Calculated properties

When MnK₃O₃ (space group P2₁/c) (element: Mn) is calculated with PBEsol+U+V, the mean U by linear response is 6.37 eV, the mean V to the ligands by linear response is 1.27 eV and the d share of the valence-band top by PBEsol+U+V is 17 %.
When Ni34Re3O40 (space group I4/mmm) (element: Re) is calculated with PBEsol+U+V, the mean U by linear response is 3.41 eV, the mean V to the ligands by linear response is 0.57 eV and the d share of the valence-band top by PBEsol+U+V is 54 %.